Calculated properties

We ran MS0 on a Zr substitutional on Y (Zr_{Y}) in YTlSeTe [R3m, no. 160] (1 in 7) and found that its total spin magnetic moment of the cell is 1 μB and its largest on-site spin moment is 0.547 μB. We ran rVV10 on a free-standing 2D crystal of Mg2Ga2S5 [P-3m1, no. 164] (1 layer) and found that its ionization potential (IP) is 5.69 eV. When a (110) film of MnCoPtGa (about 8 Å thick, with Ni for the outermost Co) is calculated with DFT (PBEsol), the magnetic moment is 1.14 μB per atom. When a free-standing 2D crystal of HfNb2Te6 [C2/m, no. 12] (2 layers) is calculated with rVV10, the cleaving energy is 0.32 J/m^2.